Calculated properties

| compound | space group | system | theory | remark | substitution energy [eV] |
|---|---|---|---|---|---|
| corundum-type V2O3 | R-3c | point defect Hf_V, 1 in every 16 substituted | r2SCAN | doubtful: two programs disagree under PBEsol | -2.31 |